## a-In–Ga–Zn–O with cation ratio In:Ga:Zn = 1:1:2, Zn atom (bonded to 4 O; 3.57 Å from the defect) at interstitial H (charge -1; as H on metal; nearest metals Zn at 1.5 Å, In at 2.0 Å, In at 3.3 Å, Zn at 3.6 Å and In at 3.7 Å)
HSE06 on r2SCAN geometries results
remark: such values missed their lab check; a learned potential made the glass; usually not the lowest form at this charge; includes a lasting rearrangement of the glass
electric quadrupole interaction constant C_Q(⁶⁷Zn): -23.1 MHz

## zero-bias MIM junction of FE Hf0.5Zr0.5O2(111) (Pca2_1) with Ru(0001) on both sides, 8 cation planes thick, ordered alloy, hcp Ru strained to fit the film, abrupt single-domain model, polarization counted from cubic fluorite, at the interface that the polarization points away from
r2SCAN+rVV10 results
remark: not checked against measurements
area-normalised count of contacts from film hafnium to electrode ruthenium: 15.5 per nm²
closest Hf(film)···Ru(electrode) contact: 3.00 angstrom
average Hf(film)–Ru(electrode) contact distance: 3.43 angstrom

## Si3N4/Si(111), Si atom (bonded to 4 N at 1.67 to 1.86 Å; 1.7 Å from the defect's centre; 1.5 Å into the amorphous Si3N4 from the interface) at an N dangling bond (backed by two Si) (charge 0; spin moment 1 μB; 0.8 Å into the amorphous Si3N4 from the interface) in a stack
HSE06 ΔSCF results
remark: atoms' shifts narrowly missed their lab check; one small model of the interface; the mean of any spin-split line; not converged with the cell's size; includes a move of the unpaired electrons, which photoemission may not show; the frozen core made Si's shifts 12% too large in test molecules; includes this model's interface dipole
ΔEB(Si 2p) referenced to the mean EB inside the Si without the defect: 2.03 eV

## bare Mo(110) surface, I atom (bonded to C, and to 3 Mo of the surface) of intact adsorbed EtI, coverage = 0.89/nm2
RPBE ΔSCF on r2SCAN+rVV10 geometries results
remark: not checked against measurements; at best metastable, as a reacted form is lower
core-level I 3d5/2 binding-energy shift (relative to I bonded to C in gaseous EtI, after adding the adsorbate-free surface's work function): -1.28 eV

## cubic RhAl (Pm-3m), H bound to the Rh vacancy, H coordinated by 1 Rh and 4 Al, vacancy formation energy included, H referenced to H2 gas and removed Rh to elemental Rh
PBEsol on rescaled r2SCAN geometries results
remark: not checked against measurements
solution energy E_sol excluding zero-point energy: 2.25 eV
impurity solution energy after r2SCAN zero-point correction: 2.31 eV

## perovskite compound AgTaO3, unstressed R-3c structure, pseudo-cubic axes ordered a ≤ b ≤ c
DFT (PBEsol) results
remark: not checked against measurements
⟨B–X–B⟩ angle (B = octahedral cation, X = bridging anion): 158.4 deg
maximum deviation of the cell angles from 90°: 1.1 deg

## dissociative attachment (e + FeBr → Fe⁻ + Br, gas phase)
PBE0-D3(BJ)//ωB97X-D3(BJ) results
remark: not checked against measurements; includes a large, rough spin-orbit shift; a ground state's spin is unsure
thermochemical threshold at 0 K: 2.87 eV

## a-In–Ga–Zn–O with cation ratio In:Ga:Zn = 5:1:3, O atom (neighbours Zn at 2.02 Å (which has 4 O), Zn at 2.06 Å (4 O), In at 2.20 Å (6 O)), undefected host, quenched structure no. 3, broadening width 1 eV, energies corrected to reproduce the experimental peak in ZnO
r2SCAN with half a core hole results
remark: such values missed their lab check; a learned potential made the glass
O K-edge absorption onset at a cross section of 0.25 Mb: 530.57 eV
absorption-weighted mean photon energy ⟨E⟩ at the O K edge from 528 to 548 eV: 538.24 eV
energy position of peak 1 of 4 in the O K-edge X-ray absorption near-edge structure: 533.5 eV
O K-edge absorption peak energy (2nd of 4 peaks): 536.5 eV
O K-edge XANES peak position (peak 3 of 4): 540.9 eV
photon energy of the 4th of 4 absorption maxima at the oxygen K edge: 543.9 eV

## MoF6/Si2H6 thermal ALD process for MoSi2 on Si-terminated hexagonal MoSi2(10-11), doses: 10 Pa for 2 s then 100 Pa for 10 s, with 5 s purges
a mean-field microkinetic model on r2SCAN+rVV10//rev-vdW-DF2 (worse than guessing on published processes) results
remark: this model missed its lab check; some by-products' volatility is assumed; saturation is unsure, as dense layers rebuild the surface; a dose's limit may be the assumed depth at some temperatures
onset temperature of the ALD window in a scan from 50 to 400 °C: 150 °C
maximum ALD window temperature in a 50–400 °C scan: 400 °C

## α-cristobalite SiO2(101) surface with a single-silanol density of 4.9 nm⁻², reaction O-Hf(OMe)3* → O-HfH(OMe)2* + H2C=O (β-hydride elimination; following O-H* + Hf(OMe)4 → O-Hf(OMe)3* + MeOH; the grafted Hf is bonded to one O and one OH of the surface), surface cell area 1.63 nm²
RPBE//r2SCAN+rVV10 results
remark: not checked against measurements; the saddle may be that of another motion
forward activation energy: 2.55 eV
activation energy of the reverse reaction starting from the adsorbed products: 0.17 eV
overall kinetic barrier for reaction and desorption (largest cumulative climb between any state and a later one): 2.62 eV

## the aqueous cleavage of the Al-N bond of [Al(OH)3-NH2]⁻ (a cluster model of AlN in an alkali) by F⁻, 3 further explicit waters, etchant at 1 mol/L, a path on which the metal first binds the new group
ωB97M-V/C-PCM//B3LYP-D4 results
remark: this method missed its lab check; continuum solvation is poor at so high a charge; includes the metal's uptake of water; the metal may hold too few waters
G(reactant complex) − G(separated reactants) at 25 °C: -5.1 kJ/mol
ΔG_TS1 relative to the sum of the isolated reactants (Al–F bond making, T = 25 °C): 48.1 kJ/mol
free energy at 25 °C of the intermediate with the bond unbroken and a new non-aqua ligand on the metal centre, relative to the isolated reactants: -3.8 kJ/mol
free energy of the second transition state (Al–N bond breaking) relative to the isolated reactants at 25 °C: 7.3 kJ/mol
Gibbs free energy of the product complex relative to the separated reactants at 25 °C: -12.2 kJ/mol

## amorphous TiO2 surface bearing 4.1 OH groups per nm², reaction TiCl4 → TiCl3* + Cl*, 1.46 nm² surface unit cell
r2SCAN+rVV10 results
remark: one patch of a glass that a learned potential made
Bader net atomic charge of the reacting O at the saddle point: -1.21 e
Bader net atomic charge of the reacting Cl at the saddle point: -0.58 e

## a-In–Ga–Zn–O with cation ratio In:Ga:Zn = 2:2:1, In atom (with a share of the trapped electrons; neighbours O at 2.18, 2.19, 2.22, 2.23 and 2.37 Å; nearest metal In at 2.79 Å; 2.87 Å from the defect) at interstitial H (charge -1; as a hydroxyl; nearest metals Zn at 2.4 Å, Zn at 2.5 Å, In at 2.8 Å, In at 2.9 Å and In at 2.9 Å)
DFT (r2SCAN) results
remark: such values missed their lab check, which had only other elements; a learned potential made the glass; metals trap two of the electrons, and in HSE06 such forms are almost never as stable as charge +1; includes a lasting rearrangement of the glass
QCC C_Q for In-115: -175 MHz
EFG asymmetry parameter η: 0.63

## hydrogen-terminated silicon (110) surface with one H atom on each topmost Si, BCl3 adsorbed, 1.25 nm² surface unit cell
r2SCAN+rVV10 results
closest B···H contact, B of the molecule to H of the surface: 2.61 angstrom

## C6H6 adsorbed on W(110)
r2SCAN+rVV10//rev-vdW-DF2 results
remark: the same calculation in rev-vdW-DF2 missed its lab check on binding energies
ΔG of adsorption at 200 °C and a pressure of 10 Pa, harmonic adsorbate model: -1.77 eV
ΔG of adsorption at 300 °C and a pressure of 10 Pa, harmonic adsorbate model: -1.51 eV
ΔG of adsorption at 400 °C and a pressure of 10 Pa, harmonic adsorbate model: -1.25 eV

## tetragonal TaAl3 (I4/mmm), D022 structure, in tension along [001], other stresses relaxed
DFT (r2SCAN) results
remark: past the first instability in r2SCAN
minimum acoustic wave modulus ρv_min² (17.5% strain in tension): 27.5 GPa
minimum acoustic wave modulus ρv_min² (20% strain in tension): 13.2 GPa

## TiO2 in the anatase structure with Ti-site substitution of 1 Ge per 8 f.u., equilibrium P-42m lattice, parent anatase cell axes ordered so that a ≤ b
DFT (PBEsol) results
remark: not checked against measurements
a-axis length: 3.754 angstrom
unit cell parameter b: 3.754 angstrom
length of lattice vector c: 9.581 angstrom
formula-unit volume: 33.75 Å³

## CoSi (P213), antisite disorder, long-range order parameter 0.50, where 1 is ordered and 0 random, begun with parallel moments
DFT (PBEsol) results
remark: the lattice partly rebuilt itself on relaxing; a cell changed shape, which a film might not allow; not fully relaxed
RMS atomic displacement from lattice sites: 0.71 angstrom
largest principal strain against the perfect crystal at equal volume (in any cell, uncertain by up to 2 points): 6.1 %

## amorphous In-Ga oxide (In:Ga = 1:1), O atom (bonded to 4 In; 2.88 Å from the defect) at an O vacancy holding one H (charge +1; as H on metal; the missing O was bonded to 3 In and 1 Ga; nearest metals Ga at 1.8 Å, In at 2.3 Å, In at 2.4 Å, Ga at 3.2 Å and In at 3.3 Å)
DFT (r2SCAN) results
remark: not checked against measurements; a learned potential made the glass; without the cell's charged background, about 0.2 eV higher per unit of positive charge; with the core hole its sign may differ
O 1s binding energy shift in the initial-state approximation, relative to the O mean in the pristine film: 0.48 eV
initial-state contribution to the O 1s binding energy shift, referenced to the same atom with no defect present: 0.31 eV

## a-In–Ga–Zn–O with cation ratio In:Ga:Zn = 3:1:1, In atom (bonded to 5 O; to 6 O without the defect; 2.44 Å from the defect) at an O vacancy holding one H (charge +1; as H on metal; the missing O was bonded to 3 In and 1 Ga; nearest metals Ga at 2.0 Å, In at 2.3 Å, In at 2.4 Å, In at 2.5 Å and In at 2.9 Å)
DFT (r2SCAN) results
remark: such values missed their lab check, which had only other elements; a learned potential made the glass
QCC C_Q for In-115: 200 MHz
EFG asymmetry parameter η: 0.79

## unsupported (101) nanosheet comprising 8 cationic layers of orthorhombic Pbcn-ZrO2, 2 adsorbed H2O per face per 41 Å² surface unit cell, indices based on a 5.0 × 5.6 × 5.2 Å unit cell
one-shot HSE06 on r2SCAN+rVV10 orbitals and geometries results
remark: not checked against measurements
energy of the parent bulk crystal relative to the bulk monoclinic (P21/c) phase: 108.6 meV per cation

## Be,O-codoped wurtzite AlN with 4.17% of the cation sites occupied by Be and 4.17% of the anion sites by O, zero pressure, one Al46Be2N46O2 SQS, single-domain state
DFT (PBEsol) results
remark: not checked against measurements
piezoelectric stress constant e33: 1.62 C/m2
piezoelectric stress constant e31: -0.56 C/m2
piezoelectric stress constant e15: -0.30 C/m2
effective piezoelectric stress coefficient e31,f of a clamped film: -1.04 C/m2

## gas-phase dissociative ionization e⁻ + GeMeCl3 → GeCl3⁺ + CH3 + 2 e⁻
CCSD(T)//ωB97X-D3(BJ) results
remark: not checked against measurements
thermochemical threshold at 0 K: 11.87 eV

## the gas-phase reaction Al(CH3O)(CH3)2 → Al(CH3O)(CH3) + CH3
a collision-limit estimate on ωB97M-V//PBE0-D3(BJ) with Lindemann falloff results
remark: not checked against measurements
log10 of an upper bound on the rate constant in s⁻¹ at 300 °C, in 100 Pa of N2: -14.6